r²SCAN predicts that Pd2MgBa2 (space group No. 12) has an ε2 at 3 eV excluding the intraband (Drude) term of 9.6 and an ε2 at 5 eV excluding the intraband (Drude) term of 3.1.